Calculated properties

Calculations on Ir2PtZn4 (space group Cmmm) with PBEsol yield a density of states within about 0.2 eV of the Fermi level of 0.431 states/eV per atom, a shear modulus (Hill average) of 67.89 GPa, a Young's modulus (Hill average) of 181.3 GPa, a Poisson's ratio (Hill average) of 0.335, a longitudinal speed of sound in a polycrystal of 4.509 km/s and a transverse speed of sound in a polycrystal of 2.246 km/s.